Q: What does PBEsol give for orthorhombic Mo6NbV (space group Amm2, No. 38)?
A: The lowest optical phonon at the zone centre (negative if imaginary) is 178.5 cm⁻¹, the electron-phonon coupling constant λ is 0.277 and the electrons' mean free path at 300 K is 16.08 nm.

Q: What does r2SCAN give for orthorhombic B4HfNi4Zr (space group Cmmm, No. 65)?
A: The lowest optical phonon at the zone centre (negative if imaginary) is 146.2 cm⁻¹.

Task: estimate the MACE-MPA-0 (machine-learned potential) result for BaRhO2 (space group Cmcm).
Answer: lowest optical phonon at the zone centre (negative if imaginary) -31.48 cm⁻¹

Q: What does MACE-MPA-0 (machine-learned potential) give for rhombohedral CGe3 (space group R-3m, No. 166) (biaxial ε∥ = +1.6%, (0001) plane)?
A: The lowest optical phonon at the zone centre (negative if imaginary) is 35.34 cm⁻¹.

Q: What does optB88-vdW give for wurtzite ZnO (space group P63mc) (+0.5% uniaxial strain along [1-100])?
A: The lowest optical phonon at the zone centre (negative if imaginary) is 92.78 cm⁻¹.

Q: What does PBEsol give for tetragonal Cd2GeP4Sn (space group I-4, No. 82) (biaxial ε∥ = +1.2%, (100) plane)?
A: The lowest optical phonon at the zone centre (negative if imaginary) is 58.91 cm⁻¹.

Q: What does SevenNet-l3i5 (machine-learned potential) give for SnGeSi (space group P3m1)?
A: The lowest optical phonon at the zone centre (negative if imaginary) is 47.34 cm⁻¹.

Q: What does r2SCAN give for Cs6OTe2 (space group P-3m1) (remark: doubtful: two programs disagree under PBEsol)?
A: The lowest optical phonon at the zone centre (negative if imaginary) is 19.01 cm⁻¹.

Q: What does PET-OMAD-S (machine-learned potential) give for orthorhombic Ag4Al (space group Immm, No. 71)?
A: The lowest optical phonon at the zone centre (negative if imaginary) is 56.95 cm⁻¹.

Task: estimate the r2SCAN result for orthorhombic Cu6S4Se4SnW (space group Imm2, No. 44) (biaxial ε∥ = +1.6%, (010) plane).
Answer: lowest optical phonon at the zone centre (negative if imaginary) 50.30 cm⁻¹

Q: What does PET-MAD-S 1.6 (machine-learned potential) give for orthorhombic As2MgSn (space group Pna2_1, No. 33) (in the unit cell of MgGeAs2)?
A: The lowest optical phonon at the zone centre (negative if imaginary) is 32.33 cm⁻¹.

Task: estimate the r2SCAN result for tetragonal GeSi5 (space group I-4m2, No. 119) (uniaxial [110] strain of -3%).
Answer: lowest optical phonon at the zone centre (negative if imaginary) 122.0 cm⁻¹, mean lattice thermal conductivity at 300 K 69.37 W/(m K), lattice thermal conductivity across the c axis at 300 K 75.73 W/(m K) and mean lattice thermal conductivity at 300 K with a single isotope of each element 77.14 W/(m K)

Q: What does PET-MAD-S 1.6 (machine-learned potential) give for rhombohedral Cd3Mg2SeTe4 (space group R3m, No. 160) (biaxial ε∥ = +0.8%, (10-10) plane)?
A: The lowest optical phonon at the zone centre (negative if imaginary) is 21.46 cm⁻¹.

Task: estimate the PBEsol result for Sn3SSe2 (space group C2/c) (on the lattice of Pb3SSe2).
Answer: lowest optical phonon at the zone centre (negative if imaginary) -73.29 cm⁻¹

Q: What does HSE06 give for AlSb (applied [110]–[001] shear of +0.75%)?
A: The lowest optical phonon at the zone centre (negative if imaginary) is 318.4 cm⁻¹.

Task: estimate the PBEsol result for rhombohedral GeNTi2 (space group R-3m, No. 166).
Answer: lowest optical phonon at the zone centre (negative if imaginary) 123.3 cm⁻¹, resistivity from phonons at 300 K (in the basal plane) 19.36 μΩ cm, resistivity from phonons at 300 K (along c) 34.70 μΩ cm, electron-phonon coupling constant λ 0.515 and electrons' mean free path at 300 K 4.697 nm

Q: What does r2SCAN give for tetragonal PRuSr (space group P4/nmm, No. 129) (biaxial ε∥ = -0.8%, (001) plane)?
A: The lowest optical phonon at the zone centre (negative if imaginary) is 82.02 cm⁻¹.

Task: estimate the rVV10 result for GeTe2 (space group P63mc).
Answer: lowest optical phonon at the zone centre (negative if imaginary) -32.84 cm⁻¹

Q: What does PBEsol give for tetragonal Ga2GeS (space group I-42d, No. 122)?
A: The lowest optical phonon at the zone centre (negative if imaginary) is 70.94 cm⁻¹.

Q: What does rev-vdW-DF2 give for rhombohedral PbS4Sc2 (space group R-3m, No. 166)?
A: The lowest optical phonon at the zone centre (negative if imaginary) is 63.87 cm⁻¹.

Q: What does PBEsol give for HfTi3C2N2 (space group I4/mmm)?
A: The lowest optical phonon at the zone centre (negative if imaginary) is 223.6 cm⁻¹, the resistivity from phonons at 300 K (in the basal plane) is 20.61 μΩ cm, the resistivity from phonons at 300 K (along c) is 14.03 μΩ cm, the electron-phonon coupling constant λ is 0.522 and the electrons' mean free path at 300 K is 6.035 nm.

Task: estimate the PET-MAD-S 1.6 (machine-learned potential) result for tetragonal BeO (space group P4_2/mnm, No. 136) (uniaxial [110] strain of +1%).
Answer: lowest optical phonon at the zone centre (negative if imaginary) 180.4 cm⁻¹

Task: estimate the r2SCAN result for monoclinic AsLuO6Sr2 (space group C2/m, No. 12).
Answer: lowest optical phonon at the zone centre (negative if imaginary) 31.50 cm⁻¹, mean electronic relative permittivity 3.884 and long-wavelength refractive index (mean over directions) 1.971

Q: What does r2SCAN+D3(BJ) give for Sn3SeS5 (space group P3m1)?
A: The lowest optical phonon at the zone centre (negative if imaginary) is 21.34 cm⁻¹.

Task: estimate the r2SCAN result for NaLi2MoF6 (space group R-3) (+1.5% uniaxial strain along [0001]).
Answer: lowest optical phonon at the zone centre (negative if imaginary) 113.6 cm⁻¹

Task: estimate the HSE06 result for tetragonal Co2GaY3 (space group P4/mmm, No. 123) (biaxial ε∥ = -1.5%, (001) plane).
Answer: lowest optical phonon at the zone centre (negative if imaginary) 87.23 cm⁻¹

Task: estimate the HSE12 result for tetragonal Cu2Y3Zn (space group P4/mmm, No. 123).
Answer: lowest optical phonon at the zone centre (negative if imaginary) 71.92 cm⁻¹

Q: What does PBEsol give for Mg2YSnN (space group P4/mmm)?
A: The lowest optical phonon at the zone centre (negative if imaginary) is 106.7 cm⁻¹.

Q: What does PBEsol give for Sr3Bi2 (space group P-3m1)?
A: The lowest optical phonon at the zone centre (negative if imaginary) is 55.47 cm⁻¹, the mean lattice thermal conductivity at 300 K is 1.274 W/(m K), the lattice thermal conductivity across the c axis at 300 K is 1.272 W/(m K), the lattice thermal conductivity along the c axis at 300 K is 1.277 W/(m K) and the mean lattice thermal conductivity at 300 K with a single isotope of each element is 1.275 W/(m K).

Q: What does r2SCAN give for monoclinic Al2Li2SSe3 (space group C2, No. 5)?
A: The lowest optical phonon at the zone centre (negative if imaginary) is 87.62 cm⁻¹, the mean electronic relative permittivity is 4.436 and the long-wavelength refractive index (mean over directions) is 2.106.

Q: What does PET-OMat-S (machine-learned potential) give for tetragonal Ag2GaInTe4 (space group I-4, No. 82) (at p = 8 GPa)?
A: The lowest optical phonon at the zone centre (negative if imaginary) is -26.87 cm⁻¹.

Task: estimate the PBEsol result for Mn5Ni (space group P-62m).
Answer: lowest optical phonon at the zone centre (negative if imaginary) 193.8 cm⁻¹